{"compound": "CoMnFe(PO4)3", "space_group": "Pm", "method": "r²SCAN+U", "electron DOS effective mass [m_e]": 8.5, "CB effective density of states at 300 K [cm⁻³]": 6.3e+20, "energy distance to the next-lowest conduction band with the same spin orientation [eV]": 0.07, "opposite-spin CB edge relative to the overall CB minimum [eV]": 0.13, "effective mass (holes) [m_e]": 1.9, "valence band DOS mass [m_e]": 3.5}
{"compound": "K2AgZnCl5", "space_group": "Cmc21", "method": "r²SCAN+rVV10", "electron DOS effective mass [m_e]": 0.48, "CB effective density of states at 300 K [cm⁻³]": 8.4e+18, "energy separation between the two lowest conduction bands [eV]": 0.57, "effective mass (holes) [m_e]": 4.2, "valence band DOS mass [m_e]": 6.6, "300 K effective density of valence-band states N_V [cm⁻³]": 4.2e+20}
{"compound": "AgGeF₆", "space_group": "C2/m, #12", "method": "r²SCAN+rVV10", "electron DOS effective mass [m_e]": 7.6, "CB effective density of states at 300 K [cm⁻³]": 5.2e+20, "energy distance to the next-lowest conduction band with the same spin orientation [eV]": 4.21, "effective mass (holes) [m_e]": 2.8, "valence band DOS mass [m_e]": 5.4, "300 K effective density of valence-band states N_V [cm⁻³]": 3.2e+20}
{"compound": "NaPbClF2", "space_group": "Cmcm", "method": "DFT-r2SCAN", "electron DOS effective mass [m_e]": 0.92, "CB effective density of states at 300 K [cm⁻³]": 2.2e+19, "energy separation between the two lowest conduction bands [eV]": 0.51, "effective mass (holes) [m_e]": 2.6, "valence band DOS mass [m_e]": 6.7, "300 K effective density of valence-band states N_V [cm⁻³]": 4.4e+20}
{"compound": "Sr₃Cu₂Sc₂O₅Se₂", "space_group": "I4/mmm, #139", "method": "DFT-r2SCAN", "electron DOS effective mass [m_e]": 0.35, "CB effective density of states at 300 K [cm⁻³]": 5.3e+18, "energy separation between the two lowest conduction bands [eV]": 0.53, "effective mass (holes) [m_e]": 1.2, "valence band DOS mass [m_e]": 3.6, "300 K effective density of valence-band states N_V [cm⁻³]": 1.7e+20}
{"compound": "PrPmO2(O2)", "space_group": "Cm", "method": "DFT-r2SCAN", "electron DOS effective mass [m_e]": 1.6, "CB effective density of states at 300 K [cm⁻³]": 5.1e+19, "energy separation between the two lowest conduction bands [eV]": 0.60, "effective mass (holes) [m_e]": 1.6, "valence band DOS mass [m_e]": 3.5, "300 K effective density of valence-band states N_V [cm⁻³]": 1.6e+20}
{"compound": "NaGeWO₅", "space_group": "C2/c, #15", "method": "r²SCAN+U", "electron DOS effective mass [m_e]": 3.1, "CB effective density of states at 300 K [cm⁻³]": 1.4e+20, "energy distance to the next-lowest conduction band with the same spin orientation [eV]": 0.00, "effective mass (holes) [m_e]": 3.2, "valence band DOS mass [m_e]": 6.5, "300 K effective density of valence-band states N_V [cm⁻³]": 4.2e+20}
{"compound": "LiPbUCl₆", "space_group": "P3̄1c, #163", "method": "r²SCAN+U", "electron DOS effective mass [m_e]": 1.8, "CB effective density of states at 300 K [cm⁻³]": 6.3e+19, "energy distance to the next-lowest conduction band with the same spin orientation [eV]": 0.00, "opposite-spin CB edge relative to the overall CB minimum [eV]": 0.20, "valence band DOS mass [m_e]": 24, "300 K effective density of valence-band states N_V [cm⁻³]": 2.9e+21}
{"compound": "PdGeSe₃", "space_group": "C2/m, #12", "method": "r²SCAN+rVV10", "electron DOS effective mass [m_e]": 0.69, "CB effective density of states at 300 K [cm⁻³]": 1.4e+19, "energy separation between the two lowest conduction bands [eV]": 0.21, "effective mass (holes) [m_e]": 0.99, "valence band DOS mass [m_e]": 1.2, "300 K effective density of valence-band states N_V [cm⁻³]": 3.4e+19}
{"compound": "TlBa2(OH)7", "space_group": "C2/c", "method": "DFT-r2SCAN", "electron DOS effective mass [m_e]": 0.53, "CB effective density of states at 300 K [cm⁻³]": 9.8e+18, "energy separation between the two lowest conduction bands [eV]": 1.02, "effective mass (holes) [m_e]": 6.4, "valence band DOS mass [m_e]": 6.8, "300 K effective density of valence-band states N_V [cm⁻³]": 4.5e+20}
{"compound": "Fe₂SnCl₆", "space_group": "C2/m, #12", "method": "r²SCAN+U", "electron DOS effective mass [m_e]": 8.4, "CB effective density of states at 300 K [cm⁻³]": 6.1e+20, "energy distance to the next-lowest conduction band with the same spin orientation [eV]": 0.15, "effective mass (holes) [m_e]": 1.8, "valence band DOS mass [m_e]": 3.0, "300 K effective density of valence-band states N_V [cm⁻³]": 1.3e+20}
{"compound": "C₁₄H₂₀N₄S", "space_group": "P2₁, #4", "method": "r²SCAN+rVV10", "electron DOS effective mass [m_e]": 9.6, "CB effective density of states at 300 K [cm⁻³]": 7.5e+20, "energy separation between the two lowest conduction bands [eV]": 0.00, "effective mass (holes) [m_e]": 11, "valence band DOS mass [m_e]": 12, "300 K effective density of valence-band states N_V [cm⁻³]": 1.1e+21}
{"compound": "LiMo₂SbO₈", "space_group": "C2/c, #15", "method": "DFT-r2SCAN", "electron DOS effective mass [m_e]": 6.9, "CB effective density of states at 300 K [cm⁻³]": 4.5e+20, "energy separation between the two lowest conduction bands [eV]": 0.01, "effective mass (holes) [m_e]": 2.9, "valence band DOS mass [m_e]": 4.5, "300 K effective density of valence-band states N_V [cm⁻³]": 2.4e+20}
{"compound": "Co3TeO8", "space_group": "P63mc", "method": "r²SCAN+U", "electron DOS effective mass [m_e]": 5.3, "CB effective density of states at 300 K [cm⁻³]": 3e+20, "energy distance to the next-lowest conduction band with the same spin orientation [eV]": 0.00, "opposite-spin CB edge relative to the overall CB minimum [eV]": 1.56, "effective mass (holes) [m_e]": 3.0, "valence band DOS mass [m_e]": 7.5}
{"compound": "SrYGa", "space_group": "Pnma, #62", "method": "DFT-r2SCAN", "electron DOS effective mass [m_e]": 0.50, "CB effective density of states at 300 K [cm⁻³]": 8.8e+18, "energy separation between the two lowest conduction bands [eV]": 0.25, "effective mass (holes) [m_e]": 0.46, "valence band DOS mass [m_e]": 0.76, "300 K effective density of valence-band states N_V [cm⁻³]": 1.7e+19}
{"compound": "Na₃PoF", "space_group": "Pm3̄m, #221", "method": "DFT-r2SCAN", "electron DOS effective mass [m_e]": 0.21, "CB effective density of states at 300 K [cm⁻³]": 2.3e+18, "energy separation between the two lowest conduction bands [eV]": 2.31, "effective mass (holes) [m_e]": 0.72, "valence band DOS mass [m_e]": 2.9, "300 K effective density of valence-band states N_V [cm⁻³]": 1.3e+20}
{"compound": "C15H8N2OS", "space_group": "P21", "method": "r²SCAN+rVV10", "electron DOS effective mass [m_e]": 10, "CB effective density of states at 300 K [cm⁻³]": 8.4e+20, "energy separation between the two lowest conduction bands [eV]": 0.00, "effective mass (holes) [m_e]": 2.7, "valence band DOS mass [m_e]": 3.2, "300 K effective density of valence-band states N_V [cm⁻³]": 1.5e+20}
{"compound": "BiZnF₅", "space_group": "C2/c, #15", "method": "DFT-r2SCAN", "electron DOS effective mass [m_e]": 1.1, "CB effective density of states at 300 K [cm⁻³]": 2.9e+19, "energy separation between the two lowest conduction bands [eV]": 0.60, "effective mass (holes) [m_e]": 1.6, "valence band DOS mass [m_e]": 2.8, "300 K effective density of valence-band states N_V [cm⁻³]": 1.2e+20}
{"compound": "Y₂AgCuO₄", "space_group": "P6̄m2, #187", "method": "DFT-r2SCAN", "electron DOS effective mass [m_e]": 0.99, "CB effective density of states at 300 K [cm⁻³]": 2.5e+19, "energy separation between the two lowest conduction bands [eV]": 1.25, "effective mass (holes) [m_e]": 3.5, "valence band DOS mass [m_e]": 7.6, "300 K effective density of valence-band states N_V [cm⁻³]": 5.2e+20}
{"compound": "Ca₄Mn₃O₁₀", "space_group": "Pbca, #61", "method": "r²SCAN+U", "electron DOS effective mass [m_e]": 1.4, "CB effective density of states at 300 K [cm⁻³]": 4.3e+19, "energy distance to the next-lowest conduction band with the same spin orientation [eV]": 0.00, "effective mass (holes) [m_e]": 8.0, "valence band DOS mass [m_e]": 11, "300 K effective density of valence-band states N_V [cm⁻³]": 9.7e+20}
{"compound": "Ba₂Ti₂F₁₁", "space_group": "P3₂21, #154", "method": "r²SCAN+U", "electron DOS effective mass [m_e]": 20, "CB effective density of states at 300 K [cm⁻³]": 2.3e+21, "energy distance to the next-lowest conduction band with the same spin orientation [eV]": 0.00, "opposite-spin CB edge relative to the overall CB minimum [eV]": 1.34, "valence band DOS mass [m_e]": 16, "300 K effective density of valence-band states N_V [cm⁻³]": 1.5e+21}
{"compound": "C₂₄H₁₈CuN₈O₂", "space_group": "P1̄, #2", "method": "r²SCAN+rVV10", "electron DOS effective mass [m_e]": 11, "CB effective density of states at 300 K [cm⁻³]": 9.7e+20, "energy distance to the next-lowest conduction band with the same spin orientation [eV]": 0.10, "effective mass (holes) [m_e]": 41, "valence band DOS mass [m_e]": 11, "300 K effective density of valence-band states N_V [cm⁻³]": 9.3e+20}
{"compound": "C₁₂H₁₃NO₂", "space_group": "P2₁, #4", "method": "r²SCAN+rVV10", "electron DOS effective mass [m_e]": 3.4, "CB effective density of states at 300 K [cm⁻³]": 1.6e+20, "energy separation between the two lowest conduction bands [eV]": 0.13, "effective mass (holes) [m_e]": 7.7, "valence band DOS mass [m_e]": 5.4, "300 K effective density of valence-band states N_V [cm⁻³]": 3.2e+20}
{"compound": "CsOsHBr6", "space_group": "P-1", "method": "r²SCAN+rVV10", "electron DOS effective mass [m_e]": 6.6, "CB effective density of states at 300 K [cm⁻³]": 4.3e+20, "energy distance to the next-lowest conduction band with the same spin orientation [eV]": 0.12, "effective mass (holes) [m_e]": 7.2, "valence band DOS mass [m_e]": 8.3, "300 K effective density of valence-band states N_V [cm⁻³]": 6e+20}
{"compound": "ordered Cs₀.₅Rb₀.₅CuS", "space_group": "P2₁/m, #11", "method": "r²SCAN+rVV10", "electron DOS effective mass [m_e]": 0.56, "CB effective density of states at 300 K [cm⁻³]": 1.1e+19, "energy separation between the two lowest conduction bands [eV]": 0.31, "effective mass (holes) [m_e]": 0.70, "valence band DOS mass [m_e]": 3.3, "300 K effective density of valence-band states N_V [cm⁻³]": 1.5e+20}
{"compound": "ZnTiAs₂O₆", "space_group": "Cm, #8", "method": "DFT-r2SCAN", "electron DOS effective mass [m_e]": 4.8, "CB effective density of states at 300 K [cm⁻³]": 2.7e+20, "energy separation between the two lowest conduction bands [eV]": 0.18, "effective mass (holes) [m_e]": 8.1, "valence band DOS mass [m_e]": 18, "300 K effective density of valence-band states N_V [cm⁻³]": 2e+21}
{"compound": "C₂₈H₂₂Cl₂N₂", "space_group": "P1̄, #2", "method": "r²SCAN+rVV10", "electron DOS effective mass [m_e]": 3.7, "CB effective density of states at 300 K [cm⁻³]": 1.8e+20, "energy separation between the two lowest conduction bands [eV]": 0.48, "effective mass (holes) [m_e]": 6.3, "valence band DOS mass [m_e]": 4.5, "300 K effective density of valence-band states N_V [cm⁻³]": 2.4e+20}
{"compound": "LiBiZnO₄", "space_group": "Imma, #74", "method": "DFT-r2SCAN", "electron DOS effective mass [m_e]": 0.42, "CB effective density of states at 300 K [cm⁻³]": 6.8e+18, "energy separation between the two lowest conduction bands [eV]": 1.31, "effective mass (holes) [m_e]": 2.0, "valence band DOS mass [m_e]": 4.2, "300 K effective density of valence-band states N_V [cm⁻³]": 2.2e+20}
{"compound": "Rb₂KHg₂Cl₇", "space_group": "I4/mmm, #139", "method": "r²SCAN+rVV10", "electron DOS effective mass [m_e]": 0.50, "CB effective density of states at 300 K [cm⁻³]": 8.9e+18, "energy separation between the two lowest conduction bands [eV]": 1.54, "effective mass (holes) [m_e]": 1.2, "valence band DOS mass [m_e]": 5.6, "300 K effective density of valence-band states N_V [cm⁻³]": 3.3e+20}
{"compound": "BaYF₅", "space_group": "C2/c, #15", "method": "DFT-r2SCAN", "electron DOS effective mass [m_e]": 6.5, "CB effective density of states at 300 K [cm⁻³]": 4.2e+20, "energy separation between the two lowest conduction bands [eV]": 0.00, "effective mass (holes) [m_e]": 6.8, "valence band DOS mass [m_e]": 5.7, "300 K effective density of valence-band states N_V [cm⁻³]": 3.4e+20}
{"compound": "C11H13ClN2O5S", "space_group": "P-1", "method": "r²SCAN+rVV10", "electron DOS effective mass [m_e]": 8.6, "CB effective density of states at 300 K [cm⁻³]": 6.3e+20, "energy separation between the two lowest conduction bands [eV]": 0.06, "effective mass (holes) [m_e]": 11, "valence band DOS mass [m_e]": 8.4, "300 K effective density of valence-band states N_V [cm⁻³]": 6.1e+20}
{"compound": "Cs₂SiTeSeS", "space_group": "C2/m, #12", "method": "r²SCAN+rVV10", "electron DOS effective mass [m_e]": 1.6, "CB effective density of states at 300 K [cm⁻³]": 4.9e+19, "energy separation between the two lowest conduction bands [eV]": 0.25, "effective mass (holes) [m_e]": 1.1, "valence band DOS mass [m_e]": 1.3, "300 K effective density of valence-band states N_V [cm⁻³]": 3.6e+19}